| Formula | Symmetry | Method | ρλ along the worst axis [×10⁻¹⁶ Ω m²] |
|---|---|---|---|
| MgZr2Rh3 | #123 | r2SCAN meta-GGA | 32.7 |
| Nb5Cr4Al | #123 | r2SCAN meta-GGA | 54.3 |
| NbIrZn | #189 | r2SCAN meta-GGA | 17.8 |
| Zr6AlP2 | #189 | r2SCAN meta-GGA | 63.9 |